baddeleyite-type hafnia, Ta–N defect pair (Ta_Hf–N_i), charge +1, spin 1/2, about C1 symmetry, nucleus: Ta with 7 O at 2.00 to 2.27 Å and 1 N at 2.10 Å, part of the defect, 2.1 Å from the atom with the most spin by PBEsol on HSE06 geometries (remark: transition-metal guests' couplings missed their lab check; this charge is never the stable one; the isotropic part lacks core polarization) -> ¹⁸¹Ta anisotropic hyperfine parameter b (A∥ = a + 2b) 1.56 MHz